compound  space group  system  functional  remark  result
amorphous Ga-Zn mixed oxide with a molar Ga-to-Zn ratio of 5:1  -  Ga atom (with a share of the trapped electrons; neighbours O at 1.92, 1.92, 2.11 and 2.27 Å; nearest metal Ga at 2.43 Å; 1.69 Å from the defect) at an O vacancy holding one H (charge -1; as H on metal; the missing O was bonded to 3 Ga and 1 Zn; nearest metals Ga at 1.6 Å, Ga at 1.7 Å, Ga at 2.3 Å, Zn at 2.6 Å and Ga at 3.4 Å)  DFT-r2SCAN  a learned potential made the glass; metals trap two of the electrons  ns(defect) − ns(no defect) within the same atom's sphere 0.14
bare Cu(100)  -  C atom (in C2H6N; bonded to 3 H and N; one of 2 alike) of reacted Sn(NMe2)4 (split into C6H18N3Sn (on Cu) and C2H6N (on Cu)), coverage 0.99 per nm²  RPBE ΔSCF on r2SCAN+rVV10 geometries  its lab check passed, but had no case like this; other products may be lower  EB(C 1s) (EF = 0, calibrated to one experimental line) 284.81 eV
amorphous Ga2O3 (a-Ga2O3)  -  Ga atom (with a share of the trapped electrons; neighbours O at 1.89, 1.90 and 1.91 Å; nearest metal Ga at 2.43 Å; 1.56 Å from the defect) at an O vacancy (charge 0; the missing O was bonded to 3 Ga; nearest metals Ga at 1.4 Å, Ga at 1.6 Å, Ga at 2.3 Å, Ga at 3.1 Å and Ga at 3.6 Å)  DFT-r2SCAN  not checked against measurements; a learned potential made the glass; with the core hole its sign may differ  ΔEB(Ga 1s, initial state) with respect to the pristine-film Ga average 0.07 eV; initial-state Ga 1s core-level binding energy shift relative to the same atom in the defect-free structure 0.19 eV
monoclinic HfO2  P21/c  Si on Hf's site next to W on Hf's site, net spin 0 μB at charge +2 and 1 μB at charge +1  DFT-r2SCAN  this method missed its lab check  ε(+1/+2) − Ev 2.56 eV; Ec − ε(+1/+2) 2.02 eV
HF-mediated Y–O bond scission in the Y2O3 model cluster YCl2(H2O)-OY(OH)2(H2O) in water  -  pathway with the entering group first bound to the metal, at 1 M etchant with 3 more explicit waters  r2SCAN-D4/SMD//B3LYP-D4  this method missed its lab check; the change with temperature is unreliable; another path, with a much lower barrier, may be taken instead; the metal has fewer neighbors than in many solids, so may react far more easily than its film; the metal may hold too few waters; ωB97M-V's barriers on metals are below measured ones; forms with a further bridge, which can be much lower, were left out  log10 of the pseudo-first-order Eyring rate constant per bond in s⁻¹ at 80 °C and 1 mol/L etchant 6.2
zinc-blende SiGe  F-43m  Ru on Si's site, an ordered alloy, charge 0  DFT-r2SCAN  such values missed their lab check; metastable, as the same atoms form a lower defect; one k-point can split like atoms by about 0.3 eV; the frozen core may make Si's shifts 10 to 20% too large  initial-state chemical shift of the Si 2p binding energy with respect to the defect-free host, averaged over 12 atoms located 3.9 Å from the center of the defect -0.05 eV
zinc-blende aluminum arsenide  F-43m  H_i, total magnetization (μB): 1 for q = 0, 0 for q = -1  HISS  one charge is never the lowest (negative U); from an extrapolated curve; such values missed their lab check  lattice relaxation energy in charge state 0, starting from the relaxed structure of charge state -1 0.75 eV; SHR in charge state 0, from the geometry of charge state -1 32
hydroxylated α-Al2O3(1-102), with 4.1 terminal OH and 4.1 bridging OH per nm², after adsorbing 4.9 HCl per nm²  -  surface unit cell of 1.22 nm²  r2SCAN+rVV10  the starting surface has a lower form  E_VBM − E_vac for the upper half of the slab -7.70 eV; conduction band minimum of the slab's upper half relative to vacuum -1.60 eV